Simulation summary

r2SCAN+SOC predicts that V_Ir^0 in HfZrIr4Zn2 in P4/mmm, No. 123 (32-atom supercell, referenced to the pure elements) has an E_f of 1.5 eV.
PBEsol gives Sc6Zr2Ag in P-62m a c33 of 117.5 GPa, a c44 of 33.92 GPa, a Hill-averaged Poisson ratio of 0.295, a polycrystalline longitudinal sound velocity of 5.024 km s⁻¹, a transverse sound velocity vt of the polycrystalline aggregate of 2.710 km s⁻¹ and a Debye temperature from elastic wave velocities of 320.4 K.
PBEsol gives Be substituting for Si (site 1 of 5) in SiC in P3m1 (20% Be) a 589 nm reflectivity of 30.24 %, a refractive index at 589 nm of 1.367, an extinction coefficient k at 589 nm of 1.495, a refractive index at 193 nm of 3.436 and an extinction coefficient k at 193 nm of 1.674.
r2SCAN predicts that ordered Hf0.25Zr1.75N in P3m1, No. 156 has a transverse sound velocity vt of the polycrystalline aggregate of 2.765 km s⁻¹ and a Debye temperature from elastic wave velocities of 364.5 K.
HSE12s predicts that V_Pd^0 (next to 2 Fe and 10 Pd) in FePd7 in Fm-3m, No. 225 (cell size N_atoms = 32) has an electronic DOS in a window of about ±0.4 eV centered on the Fermi energy of 0.468 states/eV per atom, a spin polarization P close to the Fermi level of -67.44 %, a net spin magnetic moment per cell of 24.41 Bohr magnetons and a largest atomic spin magnetic moment of 4.057 Bohr magnetons.
HSEsol gives the LaNiSb (11-20) surface in P6_3/mmc, No. 194 (8.7 Å thick layer) a theoretical E_gap of 0.4 eV.
PBEsol gives B_N (4-fold site) in Nb4N5 in I4/m, No. 87 (1 in every 20 substituted) a substitutional energy of 3.3 eV.
r2SCAN+rVV10 predicts that the PdGeBi (100) surface in C2/m, No. 12 (8.8 Å thick layer) has an electronic DOS in a window of about ±0.2 eV centered on the Fermi energy of 0.357 states/eV per atom.
PBEsol gives a neutral Os vacancy in UOs2Si2 in C2/m (30-atom cell, from the pure elements) an E_f of 1.8 eV.
r2SCAN+D3(BJ) predicts that Li_i^0 in TaSn2SSe5 in Cm, No. 8 (cell size N_atoms = 27) has a largest host-atom relaxation distance of 0.188 Å.
r2SCAN+SOC predicts that a neutral N vacancy (site 3 of 6) in Ga5Al3N6As2 in P3m1 (48-atom cell) has an electronic DOS in a window of about ±0.4 eV centered on the Fermi energy of 0.129 states/eV per atom.
GAM predicts that ordered Ta0.75Nb1.25N3 in Pm, No. 6 (remark: doubtful: it includes the strain energy of another functional's geometry) has a formation energy of -0.3 eV/atom.